[DFT-r2SCAN] MgPdGa [No. 189]: E_f = -0.6 eV/atom
[r2SCAN+rVV10] La3P2 [No. 166]: E_f = -1.4 eV/atom
[DFT-r2SCAN] Fe0.5Mo0.5 [Im-3m], random alloy: E_f = 0.2 eV/atom
[r2SCAN+rVV10] EuYbH2I2 [No. 99]: E_f = -1.3 eV/atom